We ran LDA on PbGeSe₃ (No. 8) and found that its mean distance from the Se site to its first shell of neighbours is 2.575 Å.
When SnSiSe₄ (No. 5) is calculated with PBEsol, the mean distance from the Se site to its first shell of neighbours is 2.346 Å.
We ran PBE on BiSbSe₃ (No. 5) and found that its mean distance from the Se site to its first shell of neighbours is 2.797 Å.
When Cd₂HgZnSe₄ (No. 8) is calculated with PBEsol, the mean distance from the Se site to its first shell of neighbours is 2.658 Å.
When LaScTa₂Se₈ (No. 8) is calculated with PBE, the mean distance from the Se site to its first shell of neighbours is 2.645 Å.
When tungsten triselenide (WSe₃) (No. 14) is calculated with PBEsol, the mean distance from the Se site to its first shell of neighbours is 2.670 Å.
When GaAlSe₃ (No. 8) is calculated with PBEsol, the mean distance from the Se site to its first shell of neighbours is 2.521 Å.
We ran r2SCAN on SnGeSiSe₆ (No. 9) and found that its mean distance from the Se site to its first shell of neighbours is 2.329 Å.